orthorhombic tungsten digermanide (WGe2) (Pnma), (001)-oriented surface / r2SCAN / vacuum work function: 4.7 eV
trigonal RbCr3O8 (rubidium chromium oxide) (P-3) / r2SCAN / shear modulus G: 23 GPa / E-modulus: 50 GPa